Simulation summary

orthorhombic GaAlN2 [Pmn2_1, No. 31], (100) facet, slab thickness = 7.9 Å by LDA (remark: doubtful: it includes the strain energy of another functional's geometry) -> specific surface energy 2.2 J/m2
monoclinic AlNbAs2Br2 [Pm, No. 6] by HSE06@PBE -> calculated smallest valence-to-conduction band gap at the same k-point 1.153 eV
monoclinic Sn5Ge4Si [Cm, No. 8], indium replacing tin (site 3 of 5), 1 out of 15 by PBEsol -> DOS within ~0.4 eV of E_F 0.116 states/eV per atom
cubic Mg2OsH6 [Fm-3m, No. 225], sodium replacing magnesium, 1 out of 8 by PBE -> cell spin magnetic moment 1 Bohr magnetons, highest spin magnetic moment among all atomic sites 0.204 Bohr magnetons
orthorhombic Ti3WAl8 [Amm2, No. 38] by r²SCAN+D3(BJ) -> DOS within ~0.4 eV of E_F 0.456 states/eV per atom
beta-cobalt aluminide, (110) facet, slab thickness = 12.1 Å by SevenNet-0 (machine-learned potential) -> specific surface energy 2.0 J/m2
tetragonal Ga2AlSbAs2 [I-4m2, No. 119], (100) facet, slab thickness = 8.2 Å by HSE06@PBE -> calculated smallest valence-to-conduction band gap at the same k-point 1.470 eV
cubic AlGa7N8 [F-43m, No. 216] by PBE -> alloy formation enthalpy from the F-43m parent compounds AlN and GaN 2.432 meV per atom
In2GaAlN4 [Cm], (010) surface, 6.7 Å film by HSE06@PBE -> VBM depth below vacuum 6.2 eV
zinc-blende SiGe [F-43m, No. 216], (110) facet, 6.0-Å-thick slab passivated with hydrogen by PBE0@PBE -> calculated E_g 2.9 eV; vs measured: Si0.5Ge0.5 (alloy, amorphous): optical gap = 1.45 eV (film, hydrogenated a-Si,Ge:H, about 50 at.% Ge, glow discharge, Tauc plot)
monoclinic B3Al2As5 [C2, No. 5], (100) facet, slab thickness = 4.1 Å by r²SCAN -> calculated smallest valence-to-conduction band gap at the same k-point 0.728 eV
tetragonal WMoN [I-4m2, No. 119] by PBEsol -> unit cell dimension a 4.232 angstrom, c-axis lattice parameter 7.946 angstrom, D_calc 13.71 g cm⁻³, nearest-neighbor distance averaged over all atoms 2.089 angstrom, minimum distance between any two atoms 2.073 angstrom
hexagonal HfZr3 [P-6m2, No. 187], (11-20) facet, slab thickness = 7.9 Å by RPBE -> electron work function 3.0 eV
monoclinic CdZnCl4 [C2/m, No. 12], isolated sheet, 1-layer by PBE+D3(BJ) -> VBM depth below vacuum 7.8 eV
orthorhombic HfPdSi [Pnma, No. 62] by r²SCAN+rVV10 -> calculated electronic gap between occupied and empty levels 0.000 eV
Cd4ZnTe5 [Cm], As substituting for Te (site 5 of 5), 1 in 15 by MACE-MPA-0 (machine-learned potential) -> energy of substitution 0.8 eV